First-principles data

2H-LiTaSe2 (space group P63/mmc, no. 194) by DFT-r2SCAN -> magnetization M 0.00 μ_B/atom
IrSCl (space group Pmmn) by r2SCAN+rVV10 -> magnetization M 0.00 μ_B/atom